DFT results

HSE12s predicts that Pd incorporated on the Ni sublattice (Pd_Ni) (8-fold site) in TiNi3Y2Ge4 [P-4m2] (1 out of 12) has a D(E) averaged from about 0.4 eV below to about 0.4 eV above EF of 0.335 states/eV per atom. optB88-vdW predicts that a neutral C interstitial in Sc3Ru2Au [P4/mmm] (24-atom cell) has a D(E) averaged from about 0.4 eV below to about 0.4 eV above EF of 0.499 states/eV per atom. HSE gives Al3PtCa2 [R-3m] a D(E) averaged from about 0.4 eV below to about 0.4 eV above EF of 0.355 states/eV per atom. GGA-PBEsol predicts that a neutral Al vacancy in NbRh2Al [P4/mmm] (32-atom cell) has a D(E) averaged from about 0.4 eV below to about 0.4 eV above EF of 0.643 states/eV per atom. HSE predicts that Si substituting for Al in Pt2CuAl [P4/mmm] (1 in 8) has a D(E) averaged from about 0.4 eV below to about 0.4 eV above EF of 0.174 states/eV per atom. GGA-PBEsol gives neutral antisite In on the Ag sublattice (In_Ag) (6-fold site) in In3Ag8Sr3 [C2/m] (28-site supercell) a D(E) averaged from about 0.4 eV below to about 0.4 eV above EF of 0.441 states/eV per atom. r²SCAN+SOC gives Ir incorporated on the W sublattice (Ir_W) (8-fold site) in W2As3 [C2/m] (1 out of 12) a D(E) averaged from about 0.4 eV below to about 0.4 eV above EF of 0.352 states/eV per atom. v2-sregTM gives a neutral Zn vacancy in CaMgZn2Al2 [P-3m1] (36-atom cell) a D(E) averaged from about 0.4 eV below to about 0.4 eV above EF of 0.399 states/eV per atom. rev-vdW-DF2 gives N incorporated on the C sublattice (N_C) (site 6 of 6) in NbTa2Si3C6 [P3m1] (1 out of 24) a D(E) averaged from about 0.4 eV below to about 0.4 eV above EF of 0.175 states/eV per atom. HSE predicts that Hf substituting for Mo in Nb2MoCu [P4/mmm] (1 in 8) has a D(E) averaged from about 0.4 eV below to about 0.4 eV above EF of 0.644 states/eV per atom. GFN1-xTB (tight binding) gives Ge3Si2C [P3m1] a D(E) averaged from about 0.4 eV below to about 0.4 eV above EF of 0.122 states/eV per atom. optB88-vdW predicts that La6SbAs2Br6 [P-31m] has a D(E) averaged from about 0.4 eV below to about 0.4 eV above EF of 0.391 states/eV per atom.